The (010) surface plane of Zn₃Cd₂S₅ (space group #8) (t_film = 7.8 Å) was studied in HSE, where its average nearest-neighbor distance equals 2.332 Å, its geometric slab thickness excluding atomic radii equals 6.502 Å and its minimum nearest-neighbour distance equals 2.264 Å.

Within r²SCAN, the (110) surface of YSc4Ir5 (space group P4/mmm) (9.1 Å film) is found to have a surface energy of 1.98 J/m^2.